First-principles data

| compound | symmetry | system | experiment | functional | remark | result |
|---|---|---|---|---|---|---|
| Ti4VCN4 | R3m | +0.75% biaxial strain in the (0001) plane | - | LDA | - | atomic volume 9.2 Å^3/atom |
| Mg3Zn4O7 | R3m, #160 | ordered R3m structure with 14% unlike-atom pairs | - | MACE-MPA-0 (machine-learned potential) | - | formation enthalpy -2.07 eV per atom |
| CuPt-ordered GaAlAs2 | R3m | - | - | GFN1-xTB (tight binding) | without LO-TO splitting | highest optical phonon frequency at Γ 322 cm^-1 |
| lithium niobate | P21/c, #14 | - | LiNbO3 (trigonal 3m, R3c): density 4.64 g/cm³ (single crystal) | PBEsol | - | unit-cell edge length a 6.199 Å; cell length b 8.188 Å; c-axis lattice parameter 9.420 Å; D_calc 4.107 g cm⁻³; average nearest-neighbor distance ⟨d_NN⟩ 1.902 Å; conventional unit cell angle β 90.10 ° |